DFT results

formula & case & functional & remark & result \\
\hline
interstitial F at the (211) twin boundary in C11b MoSi2 & one solute atom per 0.85 nm² & RPBE & not checked against measurements & lowest segregation energy relative to an interstitial site in bulk MoSi$_2$ (negative = favored) -2.98 eV \\
interstitial O segregated to the tetragonal MoSi$_2$(110)/TiN(111) interface with Ti termination of the TiN & most favourable interstitial site, a single solute atom per 0.71 nm², 4:9 in-plane cell ratio, misoriented by 0.1°, TiN strained 0.9%/0.6% & DFT (r2SCAN) & not checked against measurements; an idealized interface, with no sites tried inside the TiN & interstitial segregation energy with respect to bulk MoSi$_2$ (negative if segregation is exothermic) -3.95 eV \\